Compound, System, Functional, Remark, Core-level Ru 3d5/2 binding-energy shift (relative to the substrate's own line) [eV], Initial-state part of the Ru 3d5/2 shift (relative to the substrate's own line) [eV], Final-state (screening) part of the Ru 3d5/2 shift (relative to the substrate's own line) [eV]
bare (110) face of RuAl, "surface Ru atom (bonded to 6 Al and 4 Ru, and to Ti of the adsorbate; 0.1 Å below the adsorbate-free surface's top heavy atom) beside reacted TiCl4 (split into Cl3Ti (on Al and Ru) and Cl (on Al and Ru)), coverage 1.00 per nm²", r²SCAN ΔSCF on r²SCAN+rVV10 geometries, "its lab check passed, but had no case like this; other products may be lower", 0.46, 0.19, 0.27